| compound | space group | functional | volume [Å³ per atom] |
|---|---|---|---|
| ZnCrF6 | R-3, rhombohedral | B1WC | 12.4 |